Computed values

Q: What does PBE0-D3(BJ)//ωB97X-D3(BJ) give for dissociative electron attachment to gas-phase CH2FCF3 yielding CF3CHF⁻ + H (parent molecule: 1,1,1,2-tetrafluoroethane) (remark: not checked against measurements)?
A: The Eth (thermochemical, 0 K) is 2.85 eV.